DFT results

crystal & symmetry & system & theory & remark & result & experiment \\
\hline
NaCl-type tin(II) selenide(110) slab & - & 14.7 Å thick film & PBEsol+SOC & doubtful: it includes the strain energy of another functional's geometry & surface formation energy 0.44 J/m2 & - \\
Ca$_8$In$_2$Pt & P-1, triclinic & - & r²SCAN & - & average DOS within approximately ±0.4 eV of the Fermi level 0.686 states/eV per atom & - \\
Bi$_4$Pd$_4$Se$_3$Te & R3, rhombohedral & - & PET-MAD-S 1.6 (machine-learned potential) & - & bulk modulus K 77 GPa & - \\
AlY$_2$Zn$_2$ & P4/mbm, tetragonal & - & PET-OMat-S (machine-learned potential) & - & enthalpy of formation -0.40 eV/atom & - \\
francium potassium iodide (FrKI2) & R-3m & - & mBEEF & - & hole effective mass (harmonic mean over directions) 1.402 m_0 & - \\
Hf3Ti2TaN6 & C2/m & (010) surface, 4.7 Å film & GGA-PBEsol & - & average DOS within approximately ±0.2 eV of the Fermi level 0.615 states/eV per atom & - \\
BaCaMg & C2/m & Na substituting for Ca, 1 in 12 & TM & - & average DOS within approximately ±0.4 eV of the Fermi level 1.220 states/eV per atom & - \\
eta-N$_2$Ti$_3$(11-20) slab & - & 6.0 Å thick film & GGA-PBEsol & - & average DOS within approximately ±0.2 eV of the Fermi level 0.764 states/eV per atom & - \\
IS$_4$Ti$_2$Y(101) slab & P4/mmm, tetragonal & 4.1 Å thick film & LDA & doubtful: it includes the strain energy of another functional's geometry & surface formation energy 0.47 J/m2 & - \\
F$_6$PdZr & R-3, rhombohedral & neutral Zr vacancy, relative to the pure elements, supercell of 32 atoms & r²SCAN & doubtful: it relaxed to a cell whose proportions differ from the given one's by over 8% & E$_{form}$ 14.36 eV & - \\
A15 trichromium silicide & - & Y on the Cr site, on 1 of 24 sublattice sites & r²SCAN & - & average DOS within approximately ±0.4 eV of the Fermi level 0.657 states/eV per atom & - \\
S$_2$SeTe$_2$Zn$_5$(11-20) slab & R3m, rhombohedral & 8.1 Å thick film & HSE & - & electron affinity (EA) 3.21 eV & - \\
NiAs-type AlP & P63/mmc & Se substituting for P, 1 in 18 & GGA-PBEsol & doubtful & average DOS within approximately ±0.4 eV of the Fermi level 0.100 states/eV per atom & - \\
LiTaIrAl & F-43m & (110) surface, 15.1 Å film & r²SCAN & - & electron work function 3.71 eV & - \\
CrFe$_3$Ir$_4$(100) slab & I4/mmm, tetragonal & 3.7 Å thick film & LDA & doubtful & electron work function 5.04 eV & - \\
BiGdO$_2$S & Cm, monoclinic & - & GGA-PBEsol & - & avg. distance from O to its 3 NNs 2.282 angstrom; avg. distance from S to its 3 NNs 2.721 angstrom & - \\
F$_6$K$_2$NaZn(110) slab & Fm-3m, cubic & 5.9 Å thick film & HSE & - & electron work function 8.34 eV & - \\
zirconium trisulphide & P2$_1$/m, monoclinic & - & DD-RSH-CAM & - & calculated width of the largest electronic gap close to E$_F$ 2.280 eV; calculated E$_{gap}$ (HOMO-LUMO) 2.280 eV & optical gap = 2.08 eV (ZrSe3 type, single crystal, indirect exciton gap, E perpendicular to b, optical absorption) \\
AsPt$_4$S$_6$Se$_5$Zr$_2$ & Cm, monoclinic & long dopant–dopant distance & rev-vdW-DF2 & - & average DOS within approximately ±0.4 eV of the Fermi level 0.213 states/eV per atom & - \\
Y2Ir2O7 & Fd-3m & Cl substituting for O (next to 2 Ir), 1 in 28 & SevenNet-0 (machine-learned potential) & - & substitution energy E$_{sub}$ 2.13 eV & - \\
Ca6Ge2O & P21/c & F substituting for O, 1 in 4 & LDA & doubtful: it includes the strain energy of another functional's geometry & substitution energy E$_{sub}$ 1.08 eV & - \\
In$_4$S$_2$Se$_3$Te & Pm, monoclinic & freestanding sheet, 1L & LDA & doubtful & electron affinity (EA) 5.59 eV & - \\
InLaSr(11-20) slab & P6$_3$/mmc, hexagonal & 11.2 Å thick film & r2SCAN+SOC & - & surface formation energy 0.82 J/m2 & - \\
Cl$_5$Cs$_2$Ni & I4mm, tetragonal & - & SOGGA & - & calculated band gap 0.53 eV & - \\
PtS$_{10}$Sn$_4$ & C2/m, monoclinic & freestanding sheet, 2-layer stack & N12 & - & electron affinity (EA) 4.73 eV & - \\
δ′-dititanium nitride & - & Ag on the Ti site, on 1 of 20 sublattice sites & r²SCAN & - & cell parameter a 4.148 angstrom; cell parameter along the c axis 8.869 angstrom; doped-site bond distance d$_{avg}$, averaged over the 3 nearest neighbours 2.430 angstrom; relative change in mean atomic volume 1.113 % & - \\
AgSrTe$_3$V(001) slab & P2$_1$/m, monoclinic & 9.4 Å thick film & r²SCAN & - & electron work function 5.06 eV & - \\
Pt$_3$Te$_8$(0001) slab & R-3, rhombohedral & 7.2 Å thick film & HISS & doubtful: it includes the strain energy of another functional's geometry & surface formation energy 0.30 J/m2 & - \\
bowieite (dirhodium trisulfide) & - & P on the S site (site 1 of 2), on 1 of 24 sublattice sites & GGA-PBEsol & - & substitution energy E$_{sub}$ 0.43 eV & - \\
Al$_4$Au$_2$SiY & P4/nmm, tetragonal & Cu on the Au site (5-fold site), on 1 of 8 sublattice sites & r²SCAN & - & substitution energy E$_{sub}$ 0.81 eV & - \\
Ca$_2$GaPd$_2$ & C2/c, monoclinic & - & HSE & - & average DOS within approximately ±0.2 eV of the Fermi level 0.251 states/eV per atom & - \\
Br$_6$Cs$_2$HgSn & Fm-3m, cubic & neutral native Sn interstitial, 40-atom supercell & HSE06+SOC & - & maximum local spin moment 0.393 μB; maximum magnitude of the site-projected orbital moment 0.040 μB & - \\